Q: What does transition-state theory on HSE06-D3(BJ)//r2SCAN+rVV10 give for the reaction O-H* + Ru(acac)2(CO)2 → O-Ru(acac)(CO)2* + Hacac (Ru(acac)2(CO)2 = bis(acetylacetonato)dicarbonylruthenium) on SiOCH model surface of methylated a-SiO2 (2.8 Si-CH3/nm², 1.4 OH/nm²) (10 Pa gas pressure, 1.45 nm² cell) (remark: r2SCAN+rVV10 missed its lab check on sticking probabilities; one patch of a glass that a learned potential made; the slab may have a lower form)?
A: The log10(k/s⁻¹) from the adsorbed state at 250 °C is 1.9.

Task: estimate the transition-state theory on ωB97M-V//r2SCAN+rVV10 result for the reaction N-H* + Ru(EtCp)(dmpd) → N-Ru(dmpd)* + EtCpH (Ru(EtCp)(dmpd) = (2,4-dimethylpentadienyl)(ethylcyclopentadienyl)ruthenium) at a full inhibitor layer of acetic acid (bound by AcOH + NH2* → C2H3O2* + NH3; 4.3 per nm²) on amorphous Si3N4 surface with 4.3 NH2 nm⁻² and 4.3 NH nm⁻² (10 Pa gas pressure, 1.16 nm² cell) (remark: not checked against measurements; a spectator ligand has slipped on or left its metal; its edge-sharing tetrahedra may be unusually reactive; one patch of a glass that a learned potential made; the slab has a lower form; with estimated vibrations).
Answer: log10(k/s⁻¹) from the adsorbed state at 250 °C -22.9

Task: estimate the transition-state theory on ωB97M-V//r2SCAN+rVV10 result for the reaction MeSH → SMe* + H* (by S-H scission; MeSH = methanethiol) on a-Al2O3 (7.2 OH/nm²) (10 Pa gas pressure, 1.11 nm² cell) (remark: r2SCAN+rVV10 missed its lab check on sticking probabilities; one patch of a glass that a learned potential made; the slab has a lower form; with estimated vibrations).
Answer: log10(k/s⁻¹) from the adsorbed state at 250 °C 4.6

Task: estimate the transition-state theory on optB88-vdW//r2SCAN+rVV10 result for the reaction AcOH → C2H3O2* + H* (by C-H scission; AcOH = acetic acid) on bare W(110) (1.13 nm² cell, gas at 10 Pa) (remark: r2SCAN+rVV10 missed its lab check on sticking probabilities; the adsorbed molecule has a nearly broken bond).
Answer: log10(k/s⁻¹) from the adsorbed state at 250 °C 4.6

Q: What does transition-state theory on rev-vdW-DF2//r2SCAN+rVV10 give for the reaction Hf(NEtMe)4 → HfC12H32N4(H)* (in which the surface's O-H bond parts, with what it took from the surface in brackets; Hf(NEtMe)4 = tetrakis(ethylmethylamido)hafnium) at a full inhibitor layer of butylphosphonic acid (bound by BuPO3H2 + OH* → PC4H10O3* + H2O; 3.3 per nm²) on a-HfO2 (6.7 OH/nm²) (10 Pa gas pressure, 1.19 nm² cell) (remark: not checked against measurements; an unconfirmed saddle; one patch of a glass that a learned potential made; with estimated vibrations)?
A: The log10(k/s⁻¹) from the adsorbed state at 250 °C is -6.8.